Formula	Space group	Functional	Remark	Mixing enthalpy with respect to C2/m H₄MnO₂Cl₂ and C2/m H₄MnO₂Br₂ [meV atom⁻¹]
H₄MnO₂BrCl	Cm	RPBE	doubtful: it includes the strain energy of another functional's geometry	2.601